Simulation summary

Ca2LaTaO6 [R-3], +1.6% biaxial strain parallel to (0001), zero out-of-plane strain; GGA-PBEsol; calculated min. direct gap: 3.848 eV
MoPt2Ni [P4/mmm]; HSE12s (remark: doubtful; without LO-TO splitting); highest-frequency Γ mode without LO–TO splitting: 233 cm⁻¹
Sb4GaNAs4 [I-4]; MACE-MPA-0 (machine-learned potential) (remark: doubtful: it relaxed to a cell whose proportions differ from the given one's by over 8%); formation energy: 0.2 eV/atom
Cu2ZnSiO4 [I-4]; r²SCAN+D3(BJ); density of electronic states g(E) within roughly 0.2 eV on either side of the Fermi level: 0.538 states/eV per atom
Al3P2As [P3m1], ε = +1.5% along [1-100], all other strain components zero; r²SCANh; calculated min. direct gap: 3.321 eV
Mg2Pt2Ga [C2/m]; r²SCAN; density of electronic states g(E) within roughly 0.4 eV on either side of the Fermi level: 0.303 states/eV per atom
CsCu2BiCl6 [R-3], at 0.5 GPa; LDA; volume per atom: 30 Å³/atom
MgCdSnS3 [P3m1], -0.5% biaxial strain in the (11-20) plane; HSE; volume per atom: 21 Å³/atom
Ti2AlN [P63/mmc]; LDA; formation energy: -1.4 eV/atom
Li2ScBS4 [I-4]; MACE-MPA-0+D3(BJ) (machine-learned potential); formation energy: -1.2 eV/atom
SrCuAgGeS3Se [P1], at 8 GPa; PET-OMAD-S (machine-learned potential); lowest q = 0 optical phonon frequency ν_opt (minus sign if imaginary): 52.72 cm⁻¹
RbNaCdO2 [C2/m]; r²SCAN; formation energy: -1.3 eV/atom